First-principles data

Compound; Symmetry; System; Theory; Remark; Result
Ag3SbTe4; C2/m; -; DFT (r2SCAN); -; "lattice constant a 11.76 Å; lattice constant b 8.444 Å; lattice constant c 4.335 Å"
Ta2RuFe3(10-10) surface; P63/mmc, No. 194; 4.1 Å thick; DFT-PBEsol; -; "density of states within about 0.2 eV of the Fermi level 1.273 states/eV per atom; spin polarisation near the Fermi level -29.51 %; largest spin moment on one atom 2.381 μB"
Cu2InGaS4; I-42m, No. 121; -; PET-OMat-S (machine-learned potential); -; bulk modulus 70 GPa
In5GaN6; R3; O substituting for N (site 4 of 4), 1 in 12; DFT (r2SCAN); -; substitution energy -2.14 eV
Nb3MoRu2(110) surface; P4/mmm, No. 123; 6.7 Å thick; DFT (r2SCAN); -; surface energy 2.52 J/m2
ScAg8Zn2; C2/m; -; DFT-PBEsol; -; elastic Debye temperature 255.5 K
Zr4RuRh3; Amm2, No. 38; -; hybrid DFT (HSE06); doubtful: the cell and its end members may not have kept one structure; energy of mixing from ZrRh and ZrRu in the Cmcm structure -30.09 meV/atom
Mn2Zn5(001) surface; C2/c, No. 15; 10.2 Å thick; hybrid DFT (HSE06); not the ground state; calculated band gap 0.00 eV
Ti8Si2C3N3; P-3m1, No. 164; -; rev-vdW-DF2; -; density of states within about 0.4 eV of the Fermi level 0.329 states/eV per atom
Nb8RuAl3C4; Imm2, No. 44; Ta(Nb) (site 3 of 4), dopant: Ta, 6.25%; DFT (r2SCAN); -; "lattice constant a 3.119 Å; lattice constant b 27.60 Å; lattice constant c 5.356 Å; mean distance from the doped site to its 3 nearest neighbours 2.177 Å; change in volume per atom -0.143 %"
ordered Mg0.8Zn0.2Y(110) surface; P4/mmm, No. 123; 10.3 Å thick; DFT-PBEsol; -; density of states within about 0.2 eV of the Fermi level 1.296 states/eV per atom
IrAsTe; P213, No. 198; neutral Ir(Te), 48-site supercell, all Δμ = 0 relative to the elemental phases; DFT-PBEsol; -; formation energy 3.51 eV
Ga5Al2As7; Imm2; neutral Al vacancy, 28-atom cell; DFT-PBEsol; doubtful; "net spin moment of the cell 0.168 μB; largest spin moment on one atom 0.031 μB"
TiCo6Al5; Cmmm, No. 65; neutral V(Al) (site 3 of 3), 36-site supercell, all Δμ = 0 relative to the elemental phases; DFT (r2SCAN); -; formation energy 2.91 eV
ScGa2CrO6; R3, No. 146; -; AK13; -; largest spin moment on one atom 2.942 μB
V6AlGe; Pm-3, No. 200; -; PBEsol+DMFT; -; "largest lasting moment of a d shell in the paramagnet 0.387 μB; largest instantaneous moment of a d shell 1.915 μB"
pyrochlore Ca2Ru2O7; -; Mg(Ca), 1 of 8 replaced; DFT-PBEsol; -; density of states within about 0.4 eV of the Fermi level 0.579 states/eV per atom
CaTiGeO5; C2/c, No. 15; P(O) (next to 1 Ge), 1 of 20 replaced; r2SCAN+rVV10; -; "net spin moment of the cell 1 μB; largest spin moment on one atom 0.380 μB"
Sr2Ir3O8; C2/m; N substituting for O (site 3 of 3), 1 in 16; vdW-DF-cx; -; "density of states within about 0.4 eV of the Fermi level 0.454 states/eV per atom; net spin moment of the cell 0.012 μB; largest spin moment on one atom 0.004 μB"
Pd20Ag3Au; I4/mmm, No. 139; -; DFT (r2SCAN); -; "density of states within about 0.4 eV of the Fermi level 1.342 states/eV per atom; energy of mixing from Pd5Au and Pd5Ag in the P4/mmm structure -3.331 meV/atom"
Sr2TeI2; P-3m1, No. 164; Se(Te), 1 of 7 replaced; DFT (LDA); -; "calculated widest gap near the Fermi level 2.968 eV; calculated gap between filled and empty levels 2.968 eV"
BaOsTeO6; P312, No. 149; neutral Ba(i), 27 atoms/cell; hybrid DFT (HSE06); -; "calculated gap between filled and empty levels 0.687 eV; net spin moment of the cell 4 μB; largest spin moment on one atom 1.532 μB"
HfZr4Nb2N7; Cm, No. 8; neutral V(Zr) (site 4 of 4), 42 atoms/cell; r2SCAN+SOC; -; density of states within about 0.4 eV of the Fermi level 0.321 states/eV per atom
CeH2P2O6; P-3m1, No. 164; 2D sheet, thickness of 2 layers; r2SCAN+D3(BJ); doubtful; mean spacing of the layers 5.352 Å
Ti2Nb2CN3(110) surface; P4/mmm, No. 123; 10.8 Å thick; hybrid DFT (HSE06); -; calculated band gap 0.00 eV
TiAg2(10-11) surface; P6/mmm, No. 191; 6.7 Å thick; DFT (r2SCAN); -; density of states within about 0.2 eV of the Fermi level 0.907 states/eV per atom
Rb2KOCl(110) surface; Cmcm, No. 63; 15.8 Å thick; HSE12s; -; calculated smallest direct gap 1.805 eV
TiNi6Ge; P4/mmm; -; HISS; -; density of states within about 0.4 eV of the Fermi level 0.223 states/eV per atom
La2AuGa7; P-4m2, No. 115; -; r2SCAN+SOC; -; density of states within about 0.4 eV of the Fermi level 0.268 states/eV per atom
TaNi2Al; Fm-3m; (110) surface, 6.3 Å film; DFT (LDA); doubtful: it includes the strain energy of another functional's geometry; surface energy 2.41 J/m2
Sr5Ca; Pmmn; (010) surface, 18.7 Å film; DFT (r2SCAN); -; surface energy 0.46 J/m2
ordered ZnSe0.75Te0.25; Amm2, No. 38; Sb(Te), 1 of 4 replaced; DFT (r2SCAN); -; "lattice constant a 4.041 Å; lattice constant b 8.195 Å; lattice constant c 11.65 Å; mean distance from the doped site to its 4 nearest neighbours 2.561 Å; change in volume per atom -0.186 %"